Simulation summary

Crystal  Symmetry  System  Method  Remark  Atomic volume [A^3/atom]
RbAuC2  P42/mmc  -  DFT-LDA  doubtful: it relaxed to a cell whose proportions differ from the given one's by over 8%  23.9
In3GaPSb3  R3m  at 2 GPa  r²SCAN  -  30.1
BaTlSe6I  P-6m2  -  r²SCAN  -  36.6
Ca4Au2SbP  P2/m  -  GGA-PBEsol  -  23.5
Ga5P3Se3  Pmm2  -  DFT-LDA  -  21.7
Sr5MgSe5S  Cm  -  r²SCAN  -  28.7
PbCd2STe2  P3m1  -  PBEsol+SOC  -  32.5
KLiBeTe2  P3m1  -  r²SCAN  -  27.2